## Na4NpO5 [I4/m], Mössbauer hyperfine parameters of 237Np
r2SCAN meta-GGA results
Np Mössbauer shift δ (w.r.t. NpAl2): -58 mm/s

## NpSn2F8 [C2/m], Mössbauer hyperfine parameters of 237Np
r2SCAN+rVV10 results
Np Mössbauer shift δ (w.r.t. NpAl2): -4 mm/s

## Li3Pb2NpS6 [C2/m], Mössbauer hyperfine parameters of 237Np
r2SCAN meta-GGA results
Np Mössbauer shift δ (w.r.t. NpAl2): -20 mm/s

## KCa2NpO6 [R3], Mössbauer hyperfine parameters of 237Np
r2SCAN meta-GGA results
Np Mössbauer shift δ (w.r.t. NpAl2): -83 mm/s
Np quadrupole coupling constant: 18.40 mm/s
principal EFG component Vzz at the Np site: 9.40 ×10²¹ V/m²
electric field gradient asymmetry η at the neptunium nucleus: 0.00

## K3CrNp3S8 [R-3m], Mössbauer hyperfine parameters of 237Np
r2SCAN+rVV10 results
Np Mössbauer shift δ (w.r.t. NpAl2): 10 mm/s

## LiTlNpI6 [P-31c], Mössbauer hyperfine parameters of 237Np
r2SCAN meta-GGA results
Np Mössbauer shift δ (w.r.t. NpAl2): 2 mm/s

## Na3NpSb3Se8 [R-3m], Mössbauer hyperfine parameters of 237Np
r2SCAN+rVV10 results
Np Mössbauer shift δ (w.r.t. NpAl2): -3 mm/s

## NpFeCoP2 [I-4m2], Mössbauer hyperfine parameters of 237Np
r2SCAN meta-GGA results
Np Mössbauer shift δ (w.r.t. NpAl2): 19 mm/s

## Na2CaNpO4 [P2/m], Mössbauer hyperfine parameters of 237Np
r2SCAN meta-GGA results
Np Mössbauer shift δ (w.r.t. NpAl2): -8 mm/s

## Y2BiNpO8 [Cmmm], Mössbauer hyperfine parameters of 237Np
r2SCAN meta-GGA results
Np Mössbauer shift δ (w.r.t. NpAl2): -59 mm/s

## Cs4Y3NpTe8 [R-3m], Mössbauer hyperfine parameters of 237Np
r2SCAN+rVV10 results
Np Mössbauer shift δ (w.r.t. NpAl2): 24 mm/s

## Sr2CrNpS6 [P21/c], Mössbauer hyperfine parameters of 237Np
r2SCAN meta-GGA results
Np Mössbauer shift δ (w.r.t. NpAl2): -19 mm/s

## NiSc2NpO8 [C2/m], 237Np Mössbauer spectrum
r2SCAN meta-GGA results
Np Mössbauer shift δ (w.r.t. NpAl2): -82 mm/s

## Ba2NiNpS5 [Cmc21], Mössbauer hyperfine parameters of 237Np
r2SCAN+rVV10 results
Np Mössbauer shift δ (w.r.t. NpAl2): -2 mm/s

## Tl3NpBr6 [P21/c], Mössbauer hyperfine parameters of 237Np
r2SCAN meta-GGA results
Np Mössbauer shift δ (w.r.t. NpAl2): 29 mm/s

## Na3Mg2NpSe6 [C2/m], Mössbauer hyperfine parameters of 237Np
r2SCAN meta-GGA results
Np Mössbauer shift δ (w.r.t. NpAl2): -14 mm/s

## Na3Np2HfS6 [C2/m], Mössbauer hyperfine parameters of 237Np
r2SCAN meta-GGA results
Np Mössbauer shift δ (w.r.t. NpAl2): 19 mm/s

## Sr2MgNpO6 [P21/c], Mössbauer hyperfine parameters of 237Np
r2SCAN meta-GGA results
Np Mössbauer shift δ (w.r.t. NpAl2): -64 mm/s

## Ga2NpF6 [P-3m1], Mössbauer hyperfine parameters of 237Np
r2SCAN+rVV10 results
Np Mössbauer shift δ (w.r.t. NpAl2): -2 mm/s

## KNpO3 [Pnma], 237Np Mössbauer spectrum
r2SCAN meta-GGA results
Np Mössbauer shift δ (w.r.t. NpAl2): -35 mm/s

## Cs2Np2ZrSe6 [C2/m], 237Np Mössbauer spectrum
r2SCAN+rVV10 results
Np Mössbauer shift δ (w.r.t. NpAl2): 20 mm/s

## Li2Tl3NpSe6 [C2/m], Mössbauer hyperfine parameters of 237Np
r2SCAN+rVV10 results
Np Mössbauer shift δ (w.r.t. NpAl2): -17 mm/s

## Li3NpV2S6 [C2/m], Mössbauer hyperfine parameters of 237Np
r2SCAN meta-GGA results
Np Mössbauer shift δ (w.r.t. NpAl2): -3 mm/s

## NpFe2Ge2 [C2/m], Mössbauer hyperfine parameters of 237Np
r2SCAN meta-GGA results
Np Mössbauer shift δ (w.r.t. NpAl2): 15 mm/s